Calculated properties

crystal	system	method	remark	result
H-MoSTe/MoSe2 heterobilayer with AbA CaC stacking (top layer Te-Mo-S from the bottom up)	stacking listed bottom to top, anions in uppercase, layers strained to a common in-plane lattice constant	rev-vdW-DF2	not checked against measurements	valence band maximum with respect to the top-surface vacuum level -6.159 eV; CB edge position vs. top vacuum level -5.384 eV
monolayer GaInSe2Te in the α-In2Se3 structure (bottom to top: Se-Ga-Te-In-Se)	polar form = fourfold metal below, reversed form = fourfold metal above, evaluated at the polar form's lattice	PBEsol with spin-orbit coupling	not checked against measurements	E_v(Γ) vs. top-surface vacuum level -4.427 eV; CBM at Γ vs. vacuum (top surface) -4.401 eV
monolayer α-In2Se3-type Ga2S2Se whose planes run S, Ga, S, Ga, Se from the bottom	relaxed from a polar starting structure with the fourfold-coordinated metal at the bottom and the sixfold-coordinated one on top	PBEsol with spin-orbit coupling	not checked against measurements	E_v(Γ) vs. top-surface vacuum level -5.849 eV; CBM at Γ vs. vacuum (top surface) -5.033 eV
bilayer of GaSe-type Ga2SeTe (Se-Ga-Ga-Te from the bottom) on SnSe2 in AbC BccB stacking	stacking listed bottom to top, anions in uppercase, layers strained to a common in-plane lattice constant	rev-vdW-DF2	not checked against measurements; rough, as the gap is nearly or fully closed	valence band maximum with respect to the top-surface vacuum level -5.094 eV; CB edge position vs. top vacuum level -5.057 eV
5-layer stack of H-MoTe2 in AbA BcB CaC BcB AbA stacking	stacking listed bottom to top, anions in uppercase	rev-vdW-DF2 with spin-orbit coupling	not checked against measurements	VB edge position at K relative to E_vac on the upper side -4.839 eV; share of the VBM partial charge density in layer 1 from the bottom 0.00 %; share of the VBM partial charge density in layer 2 from the bottom 2 %; share of the VBM partial charge density in layer 3 from the bottom 96 %; share of the VBM partial charge density in layer 4 from the bottom 2 %; share of the VBM partial charge density in layer 5 from the bottom 0.00 %
bilayer with PtSe2 below and PtSSe above, AbC BaC stacking, PtSSe layered Se-Pt-S from the bottom	stacking listed bottom to top, anions in uppercase, layers strained to a common in-plane lattice constant	optB86b-vdW	not checked against measurements	valence band maximum with respect to the top-surface vacuum level -6.067 eV; CB edge position vs. top vacuum level -5.349 eV
vertically stacked bilayer of SnSSe over ZrS2 (SnSSe ordered Se-Sn-S from below) in AbC AbC stacking	stacking listed bottom to top, anions in uppercase, layers strained to a common in-plane lattice constant	HSE06 on r2SCAN+rVV10 geometries	not checked against measurements	E_v(Γ) vs. top-surface vacuum level -6.822 eV; share of the VBM partial charge density in layer 1 from the bottom 0.00 %; share of the VBM partial charge density in layer 2 from the bottom 100 %; M-point conduction-band minimum (CBM) measured from the upper-surface vacuum level -5.417 eV; share of the CBM partial charge density in layer 1 from the bottom 86 %; share of the CBM partial charge density in layer 2 from the bottom 14 %
a CuInP2S6-type monolayer of AgAlP2Se6	relaxed from a polar start, dipole pointing up	DFT-PBEsol	not checked against measurements; it has no polar well	valence band maximum with respect to the top-surface vacuum level -5.416 eV; CB edge position vs. top vacuum level -3.935 eV
GaSe-like AlTe monolayer supported on a polar α-In2Se3-like In2S3 monolayer	GaSe-type AlTe on the polar layer's sixfold side, polar-layer dipole pointing away from it, 1×1 on 1×1, polar layer strained to fit	optB86b-vdW	not checked against measurements; rough, as the gap is nearly or fully closed	valence band maximum with respect to the top-surface vacuum level -5.336 eV; CB edge position vs. top vacuum level -5.298 eV
antiparallel (AP) GaSe-type AlTe bilayer, stacked AbbA CbbC from bottom to top	stacking listed bottom to top, anions in uppercase	rev-vdW-DF2	not checked against measurements	valence band maximum with respect to the top-surface vacuum level -5.204 eV; CB edge position vs. top vacuum level -3.788 eV
SnSSe-on-GaSe heterobilayer in the AbbA BcA stacking, SnSSe planes Se-Sn-S bottom to top	stacking listed bottom to top, anions in uppercase, layers strained to a common in-plane lattice constant	rev-vdW-DF2 with spin-orbit coupling	not checked against measurements	E_VBM − E_vac (top-side vacuum, k at 0.21 of Γ→K) -6.284 eV; share of the VBM partial charge density in layer 1 from the bottom 81 %; share of the VBM partial charge density in layer 2 from the bottom 19 %; M-point conduction-band minimum (CBM) measured from the upper-surface vacuum level -5.664 eV; share of the CBM partial charge density in layer 1 from the bottom 4 %; share of the CBM partial charge density in layer 2 from the bottom 96 %
monolayer α-In2Se3-type Al2S2Se whose planes run S, Al, S, Al, Se from the bottom	polar form = fourfold metal below, reversed form = fourfold metal above, evaluated at the polar form's lattice	DFT-r2SCAN	not checked against measurements	valence band maximum with respect to the top-surface vacuum level -5.462 eV; CB edge position vs. top vacuum level -2.628 eV